First-principles data

Sc2TaNbO8 (space group C222) | DFT-PBE (remark: doubtful: it includes the strain energy of another functional's geometry) | ΔH_mix relative to ScTaO4 (I-4m2) and ScNbO4 (I-4m2) 0.342 meV atom⁻¹